{"compound": "tetragonal CaYS₂", "space_group": "P4/mmm", "method": "r²SCAN", "E_f [eV/atom]": -2.37}